Simulation summary

[ωB97M-V//ωB97X-D3(BJ) (ωB97X-V for some structures)] gas-phase reaction Ru(cymene) + Si(OH)4 → RuH(OSi(OH)3)(cymene), second reactant: a molecular model of a silanol, in a model with no Si-H; surface modeled: silica; cymene: p-cymene (remark: not checked against measurements): enthalpy of reaction at 298 K = -179.5 kJ/mol, reaction Gibbs energy ΔrG at 100 °C and 1 bar = -102.0 kJ/mol, reaction Gibbs energy ΔrG at 200 °C and 1 bar = -80.0 kJ/mol, reaction Gibbs energy ΔrG at 300 °C and 1 bar = -57.9 kJ/mol, reaction Gibbs energy ΔrG at 400 °C and 1 bar = -35.8 kJ/mol
[rev-vdW-DF2] Ru/Si-terminated CsCl-structured RuSi(110) with adsorbed cyclo[CH2CH2CH2CH2CH2] (remark: this method missed its lab check on binding energies): free energy of adsorption with harmonic vibrational contributions at 200 °C and 10 Pa = 0.62 eV, free energy of adsorption with harmonic vibrational contributions at 300 °C and 10 Pa = 0.86 eV, free energy of adsorption with harmonic vibrational contributions at 400 °C and 10 Pa = 1.11 eV
[ωB97X-D3(BJ)] gaseous RuOI, name: iodooxoruthenium (remark: a ground state's spin is unsure): zero-point vibrational energy = 0.086 eV
[rev-vdW-DF2] formation of C* and O* from CO* on Ru(0001) already covered by 5.9 CO per nm², 1.02 nm² cell: C-O separation at the saddle point for the dissociating bond = 1.79 angstrom, abs(ν_imag) at the TS, rigid slab = 473 cm^-1, net charge on the adsorbate at the saddle point (Bader partitioning) = -1.07 e, change in forward activation energy on including zero-point energy = -0.08 eV
[transition-state theory on HSE06-D3(BJ)//r2SCAN+rVV10] Ge(100)-(2×1), with one OH and one H on each dimer, and every OH on the same side of the row, reaction O-H* + Ti(OiPr)4 → O-Ti(OiPr)3* + iPrOH (first ligand exchange), 1.28 nm² cell (remark: r2SCAN+rVV10 missed its lab check on barriers; crowded by its periodic images; the products lie above the transition state): log k (base 10, s⁻¹) referenced to the adsorbed state, T = 100 °C = 9.2, log k (base 10, s⁻¹) referenced to the adsorbed state, T = 200 °C = 10.0, log k (base 10, s⁻¹) referenced to the adsorbed state, T = 300 °C = 10.4, log k (base 10, s⁻¹) referenced to the adsorbed state, T = 400 °C = 10.8
[transition-state theory on ωB97M-V//r2SCAN+rVV10] OH-covered a-InGaZnO4 with 6.9 OH nm⁻², reaction O-AlMeCl* + H2O → O-AlCl(OH)* + CH4 (co-reactant's ligand exchange; following O-H* + AlMe2Cl → O-AlMeCl* + CH4; the grafted Al is bonded to one O and one OH of the surface), 1.16 nm² cell (remark: r2SCAN+rVV10 missed its lab check on barriers; a higher saddle may lie on the way; one patch of a glass that a learned potential made; other bonds change too; the barrier may be largely the molecule's release from another site): log k (base 10, s⁻¹) referenced to the adsorbed state, T = 400 °C = 3.6
[r2SCAN+rVV10] freestanding (011)-oriented Hf0.5Zr0.5O2 thin film 8 cation layers thick, cut from the ferroelectric orthorhombic Pca2_1 phase, polar axis c, Hf and Zr in alternate planes, with 3 HF taken up on each face per 37 Å² cell (remark: not checked against measurements): effective CN in cation plane 1, counted from the surface toward which the polarization points = 6.2, effective CN in cation plane 2, counted from the surface toward which the polarization points = 6.8, effective CN in cation plane 3, counted from the surface toward which the polarization points = 6.5, effective CN in cation plane 4, counted from the surface toward which the polarization points = 6.5, effective CN in cation plane 5, counted from the surface toward which the polarization points = 6.4, effective CN in cation plane 6, counted from the surface toward which the polarization points = 6.6
[RPBE on rescaled rev-vdW-DF2 geometries] Al-terminated γ-TiAl(110) with one Al atom replaced by Ti at a depth of 2.7 Å, indices of the four-atom cell (remark: the same calculation in rev-vdW-DF2 missed its lab check on pure metals): E_sub (Ti replacing Al, solid Ti and Al as references) = 0.95 eV, E_seg (vs. equivalent site 5.5 Å deep, negative when this site is preferred) = 0.04 eV